DFT results

Crystal, Space group, Method, Alloy formation enthalpy from the F-43m parent compounds ZnS and MgS [meV per atom]
MgZnS2, P-4m2, DFT (LDA), 24.61